Ti3SrBa2O9 [P4mm, No. 99], +1.6% biaxial strain in the (001) plane by PBEsol -> a 4.000 Å, lattice parameter c 11.78 Å, D_calc 5.725 g/cm3, nearest-neighbor distance averaged over all atoms 2.108 Å, shortest bond length from O to its first coordination sphere 1.851 Å, longest O–X distance (X = first-shell neighbor) 2.002 Å
GaIr4Zr [F-43m, No. 216] by PET-OMat-S (machine-learned potential) -> atomic volume 16.8 Å³ per atom